Task: estimate the r²SCAN result for NiCu₃Zn₂ in Pmmm.
Answer: bulk elastic modulus 155 GPa